First-principles data

Q: What does PBEsol give for CrB-type BMn?
A: The largest B–ligand distance in the first coordination shell is 1.801 Å.

Q: What does r2SCAN give for B3Hf2Nb2 in No. 12 (+2% biaxial strain in the (001) plane)?
A: The largest B–ligand distance in the first coordination shell is 2.468 Å and the (001) out-of-plane strain is -1.419 %.

Task: estimate the r2SCAN result for Al3BNP3 in No. 8 (-2% biaxial strain in the (010) plane).
Answer: largest B–ligand distance in the first coordination shell 1.595 Å and (010) out-of-plane strain 1.245 %

Q: What does PBEsol give for B3CFeMn3 in No. 6 (+0.8% biaxial strain in the (001) plane)?
A: The largest B–ligand distance in the first coordination shell is 1.775 Å and the (001) out-of-plane strain is -0.855 %.

Q: What does r2SCAN give for B4CoFeNi6 in No. 38 (at 8 GPa)?
A: The largest B–ligand distance in the first coordination shell is 2.165 Å and the (V − V0)/V0 is -2.880 %.

Task: estimate the PBEsol result for Fe2AlB2 in Cmmm.
Answer: largest B–ligand distance in the first coordination shell 1.743 Å

Task: estimate the r2SCAN result for B4TaW2 in No. 71.
Answer: largest B–ligand distance in the first coordination shell 1.824 Å

Task: estimate the HSE06+D3 result for C4H16B5NO11 in No. 1 (+1.5% biaxial strain in the (001) plane).
Answer: largest B–ligand distance in the first coordination shell 1.481 Å

Task: estimate the r²SCAN+D3(BJ) result for C5H5BO4 in P21/c (-2.4% biaxial strain in the (001) plane).
Answer: largest B–ligand distance in the first coordination shell 1.363 Å

Task: estimate the r2SCAN result for B2K4LiNaP4 in No. 8 (at 2 GPa).
Answer: largest B–ligand distance in the first coordination shell 1.761 Å and (V − V0)/V0 -7.127 %

Q: What does r2SCAN give for B4V3 in No. 71 (+1.5% uniaxial strain along [001])?
A: The largest B–ligand distance in the first coordination shell is 1.760 Å and the ⟨ε⊥⟩ is -0.252 %.

Q: What does r2SCAN give for Cr2B in Fddd (+4.5% uniaxial strain along [100])?
A: The largest B–ligand distance in the first coordination shell is 2.275 Å and the ⟨ε⊥⟩ is -0.907 %.

Task: estimate the r2SCAN result for B4Mn in No. 58.
Answer: largest B–ligand distance in the first coordination shell 2.143 Å

Task: estimate the r2SCAN result for BIr in No. 63.
Answer: largest B–ligand distance in the first coordination shell 2.321 Å

Q: What does r2SCAN give for BSiTi3 in No. 63 (at 4 GPa)?
A: The largest B–ligand distance in the first coordination shell is 2.196 Å and the (V − V0)/V0 is -2.531 %.

Q: What does r2SCAN give for GaB2As2Sb in Imm2 (+1% biaxial strain in the (100) plane)?
A: The largest B–ligand distance in the first coordination shell is 2.319 Å and the (100) out-of-plane strain is -0.807 %.

Q: What does HSE06 give for AlBCu4Ga2S8 in No. 5 (-1.5% biaxial strain in the (001) plane)?
A: The largest B–ligand distance in the first coordination shell is 1.957 Å.

Q: What does r2SCAN give for AsB7N3P3 in No. 44 (+0.8% uniaxial strain along [001])?
A: The largest B–ligand distance in the first coordination shell is 1.967 Å and the ⟨ε⊥⟩ is -0.155 %.

Q: What does HSE06+D3 give for C6H6BIO2 in No. 2 (at 0.5 GPa)?
A: The largest B–ligand distance in the first coordination shell is 1.364 Å and the (V − V0)/V0 is -4.674 %.

Q: What does HSE06+D3 give for C6H8B2O4 in No. 2 (+1.2% biaxial strain in the (010) plane)?
A: The largest B–ligand distance in the first coordination shell is 1.560 Å and the (010) out-of-plane strain is -1.436 %.

Task: estimate the r2SCAN result for AlBN2 in No. 29.
Answer: largest B–ligand distance in the first coordination shell 1.616 Å

Q: What does HSE06 give for Al2BIn2P5 in No. 8 (+1.2% biaxial strain in the (010) plane)?
A: The largest B–ligand distance in the first coordination shell is 2.191 Å and the (010) out-of-plane strain is -0.725 %.

Q: What does r²SCAN+rVV10 give for GaBN2 in Aem2 (at 4 GPa)?
A: The largest B–ligand distance in the first coordination shell is 1.461 Å and the (V − V0)/V0 is -7.152 %.

Q: What does PBEsol give for BFe3 in No. 62 (+1% uniaxial strain along [001])?
A: The largest B–ligand distance in the first coordination shell is 2.496 Å and the ⟨ε⊥⟩ is -0.316 %.

Q: What does r2SCAN give for B4CaO7 in No. 63?
A: The largest B–ligand distance in the first coordination shell is 1.630 Å.

Q: What does PBEsol give for B3P2As in Pmm2 (at 8 GPa)?
A: The largest B–ligand distance in the first coordination shell is 2.027 Å and the (V − V0)/V0 is -4.483 %.

Q: What does r2SCAN give for AlB2Mn2 MAB phase in No. 65 (+2.4% biaxial strain in the (001) plane)?
A: The largest B–ligand distance in the first coordination shell is 1.773 Å and the (001) out-of-plane strain is -0.928 %.

Q: What does r2SCAN give for B2TiV in No. 26 (at 15 GPa)?
A: The largest B–ligand distance in the first coordination shell is 1.763 Å and the (V − V0)/V0 is -5.360 %.

Task: estimate the r2SCAN result for B8CrW in No. 31 (at 4 GPa).
Answer: largest B–ligand distance in the first coordination shell 2.268 Å and (V − V0)/V0 -1.555 %

Task: estimate the r2SCAN result for B4CoCr6Fe in No. 38.
Answer: largest B–ligand distance in the first coordination shell 2.194 Å

Task: estimate the r2SCAN result for B3Zr2 in No. 63 (+1% uniaxial strain along [001]).
Answer: largest B–ligand distance in the first coordination shell 1.866 Å and ⟨ε⊥⟩ -0.148 %

Q: What does r2SCAN give for B4CoFe2La2Pt in No. 21 (+0.75% uniaxial strain along [001])?
A: The largest B–ligand distance in the first coordination shell is 2.119 Å and the ⟨ε⊥⟩ is -0.176 %.